r2SCAN+rVV10 gives wurtzite indium monoarsenide (P63mc) a total magnetic moment per atom of 0.00 Bohr magnetons per atom. r2SCAN+rVV10 predicts that RbGaSi2Te6 (P1) has a ΔEf of -0.42 eV atom⁻¹. r2SCAN+rVV10 gives Li6ZnTe4 (P63mc) a ΔEf of -1.00 eV atom⁻¹. r2SCAN with independent particles and HSE06's gap, at long wavelengths gives Ca(OH)F (P213) (gap: HSE06, wavelength: 193, thickness: 500) an index of refraction n(λ → ∞) at the independent-particle level of 1.54 and a long-wavelength birefringence in the independent-particle approximation of 0.000.